HSE06 ΔSCF on r²SCAN+rVV10 geometries gives a surface Hf atom (bonded to 6 O, and to N of the adsorbate; 1.8 Å below the adsorbate-free surface's top heavy atom) beside intact adsorbed 1,2,4-triazole on hydroxylated monoclinic HfO2(-111), with 2.3 terminal OH and 2.3 bridging OH per nm² (coverage 0.76 per nm²) (remark: its lab check passed, but had no case like this; less sure for a transition metal in a compound) a Hf 4f7/2 chemical shift referenced to the substrate's own Hf 4f7/2 line of 0.12 eV.
r²SCAN ΔSCF on r²SCAN+rVV10 geometries gives a Hf atom (in Cl3HHfLaO2; bonded to O and 3 Cl, and to O of the surface) of the adsorbed product of the step La-O-H* + HfCl4 → La-O-HfCl3* + HCl (earlier: LaCp3 binds at O-H and loses Cp as CpH, then H2O replaces the grafted group's Cp with OH, releasing CpH (twice)) on (101)-oriented α-cristobalite SiO2 with a single-silanol surface concentration of 4.9 × 10¹⁴ cm⁻² (coverage 0.61 per nm²) (remark: not checked against measurements; the product may have lower forms; less sure, as electrons probably drifted into a level that the hole pulls down; less sure for a transition metal in a compound) a Hf 4f7/2 binding energy shift relative to Hf bonded to 4 Cl in gas-phase HfCl4 of -1.82 eV and a final-state contribution to the Hf 4f7/2 core-level shift relative to Hf bonded to 4 Cl in gas-phase HfCl4 of -0.59 eV.
r²SCAN ΔSCF on r²SCAN+rVV10 geometries predicts that a Hf atom (in Cl3Hf; bonded to 3 Cl, and to O of the surface) of the adsorbed product of the step O-H* + HfCl4 → O-HfCl3* + HCl on OH/H-terminated Si0.5Ge0.5(100) (OH on Si and H on Ge of each dimer, alternating sides along the row) (coverage 0.82 per nm²) (remark: not checked against measurements; one random arrangement of the alloy; the product may have lower forms; less sure, as electrons probably drifted into a level that the hole pulls down; less sure for a transition metal in a compound) has a Hf 4f7/2 binding energy shift relative to Hf bonded to 4 Cl in gas-phase HfCl4 of -2.36 eV and a final-state contribution to the Hf 4f7/2 core-level shift relative to Hf bonded to 4 Cl in gas-phase HfCl4 of -1.68 eV.
r²SCAN ΔSCF on r²SCAN+rVV10 geometries gives a Hf atom (in C12H33HfN4; bonded to 4 N, and to O of the surface) of reacted Hf(NEtMe)4 (turned into C12H33HfN4 (with H from the slab, on O)) on silicon (100) surface (2×1) whose dimers each carry one hydrogen atom and one OH group, with all the groups on the same side of the row (coverage 0.42 per nm²) (remark: not checked against measurements; other products may be lower; less sure, as electrons probably drifted into a level that the hole pulls down; less sure for a transition metal in a compound) a Hf 4f7/2 core-level shift (CLS) referenced to Hf coordinated by 4 N in the free Hf(NEtMe)4 molecule of -0.09 eV and a final-state (screening) part of the Hf 4f7/2 shift (relative to Hf bonded to 4 N in gaseous Hf(NEtMe)4) of -1.01 eV.
r²SCAN ΔSCF on r²SCAN+rVV10 geometries predicts that a Hf atom (in C9H17HfN2; bonded to 2 N and 5 C, and to N of the surface) of the adsorbed product of the step HfCp(NMe2)3 → Hf(C5H5)(NMe2)2* + NMe2* on bare TiN (100) substrate (coverage 0.86 per nm²) (remark: not checked against measurements; the program warned about the relaxation's electronic state; the product may have lower forms; less sure for a transition metal in a compound) has a core-level Hf 4f7/2 binding-energy shift (relative to Hf bonded to 3 N and 5 C in gaseous HfCp(NMe2)3, after adding the adsorbate-free surface's work function) of -2.13 eV, an initial-state part of the Hf 4f7/2 shift (relative to Hf bonded to 3 N and 5 C in gaseous HfCp(NMe2)3, after adding the adsorbate-free surface's work function) of 0.68 eV and a final-state (screening) part of the Hf 4f7/2 shift (relative to Hf bonded to 3 N and 5 C in gaseous HfCp(NMe2)3, after adding the adsorbate-free surface's work function) of -2.81 eV.
r²SCAN ΔSCF on r²SCAN+rVV10 geometries gives a Hf atom (in C6H18HfN3; bonded to 3 N, and to 4 O of the surface) of the adsorbed product of the step O-H* + Hf(NMe2)4 → O-Hf(NMe2)3* + HNMe2 on hydroxylated β-Ga2O3(010), with 5.8 terminal OH and 5.8 bridging OH per nm² (coverage 0.73 per nm²) (remark: not checked against measurements; the product may have lower forms; less sure for a transition metal in a compound) a change in hafnium 4f7/2 binding energy from Hf bound to 4 N in tetrakis(dimethylamino)hafnium gas of 0.30 eV, an initial-state part of the Hf 4f7/2 shift (relative to Hf bonded to 4 N in gaseous Hf(NMe2)4) of 1.12 eV and a final-state (screening) part of the Hf 4f7/2 shift (relative to Hf bonded to 4 N in gaseous Hf(NMe2)4) of -0.82 eV.